First-principles data

Compound	Case	Method	Net moment [μB/atom]
(111) L12 Fe₃Ga surface	8.3 Å thick layer	DFT-PBE	1.80